Calculated properties

Y8CuAl2 (C2/m)
functional: r²SCAN
formation enthalpy: -0.17 eV atom⁻¹

C14H14O2Se (P-1)
functional: r2SCAN+rVV10
formation enthalpy: -0.09 eV atom⁻¹

Y2FeC2 (C2/m)
functional: r²SCAN
formation enthalpy: -0.34 eV atom⁻¹

ordered Ba0.5Ca0.5Pd (R-3m)
functional: r²SCAN
formation enthalpy: -0.54 eV atom⁻¹

Sr2AlS8O28 (P2_1/c)
functional: r²SCAN
formation enthalpy: -1.73 eV atom⁻¹

ordered Mg0.5Zn0.5S (Cm)
functional: r²SCAN
formation enthalpy: -1.30 eV atom⁻¹

C16H22CuN4O10 (P-1)
functional: r2SCAN+rVV10
formation enthalpy: -0.51 eV atom⁻¹

BaInSn (P3m1)
functional: r²SCAN
formation enthalpy: -0.67 eV atom⁻¹

CuNi2Se4 (Fd-3m)
functional: r²SCAN
formation enthalpy: -0.34 eV atom⁻¹

InGa5 (P4/mmm)
functional: r²SCAN
formation enthalpy: 0.14 eV atom⁻¹

La2RuAu (P4/mmm)
functional: r²SCAN
formation enthalpy: -0.52 eV atom⁻¹

K5Zr2F13 (C2/m)
functional: r²SCAN
formation enthalpy: -3.63 eV atom⁻¹

BaCoCr2O8 (C2/m)
functional: r2SCAN+U
formation enthalpy: -2.04 eV atom⁻¹

C11H9F3N4O7S (P-1)
functional: r2SCAN+rVV10
formation enthalpy: -0.42 eV atom⁻¹

K2NaPaTe4 (P2/m)
functional: r2SCAN+rVV10
formation enthalpy: -1.18 eV atom⁻¹

NiRh3B3 (R-3)
functional: r²SCAN
formation enthalpy: -0.34 eV atom⁻¹

ordered BaI0.5Cl1.5 (P-4m2)
functional: r2SCAN+rVV10
formation enthalpy: -2.72 eV atom⁻¹

Ni8Zn36Ga5 (P-43m)
functional: r²SCAN
formation enthalpy: -0.16 eV atom⁻¹

Ba3Al2(HPO3)6 (R-3)
functional: r²SCAN
formation enthalpy: -2.38 eV atom⁻¹

MgNi2O3 (P-3m1)
functional: r2SCAN+U
formation enthalpy: -1.84 eV atom⁻¹

LaSc5Ru6 (Immm)
functional: r²SCAN
formation enthalpy: -0.47 eV atom⁻¹

ordered Sn3AsTe0.5S1.5 (C2/m)
functional: r2SCAN+rVV10
formation enthalpy: -0.25 eV atom⁻¹

Y2PdGe (Amm2)
functional: r²SCAN
formation enthalpy: -0.97 eV atom⁻¹

Na3Ho2ErS6 (C2/m)
functional: r²SCAN
formation enthalpy: -2.15 eV atom⁻¹

PdCuAg (Cmcm)
functional: r²SCAN
formation enthalpy: -0.05 eV atom⁻¹

Sr4GeI4 (C2/m)
functional: r2SCAN+rVV10
formation enthalpy: -1.57 eV atom⁻¹

HfTe3 (Cmcm)
functional: r2SCAN+rVV10
formation enthalpy: -0.72 eV atom⁻¹

Ge3MoF9 (Cc)
functional: r2SCAN+U
formation enthalpy: -2.34 eV atom⁻¹

Fr2HgH4 (Pnma)
functional: r²SCAN
formation enthalpy: -0.17 eV atom⁻¹

Pd2Au5Ga (Pbam)
functional: r²SCAN
formation enthalpy: -0.21 eV atom⁻¹

Tm3Rh3Ga8 (Immm)
functional: r²SCAN
formation enthalpy: -0.78 eV atom⁻¹

parafransoletite (Ca3Be2(HPO4)2(PO4)2·4H2O)
functional: r²SCAN
formation enthalpy: -2.22 eV atom⁻¹